A C atom (in C2H6FSi; bonded to 3 H and Si; one of 2 alike) of reacted SiMe3F (split into C2H6FSi (on Al and O) and CH3 (on Al)) on bare α-Al2O3(0001) (coverage 0.73 per nm²) was studied in r2SCAN ΔSCF on r2SCAN+rVV10 geometries (remark: not checked against measurements; other products may be lower), where its core-level C 1s binding-energy shift (relative to C bonded to 3 H and Si in gaseous SiMe3F) equals -0.60 eV, its initial-state part of the C 1s shift (relative to C bonded to 3 H and Si in gaseous SiMe3F) equals 0.38 eV and its final-state (screening) part of the C 1s shift (relative to C bonded to 3 H and Si in gaseous SiMe3F) equals -0.98 eV.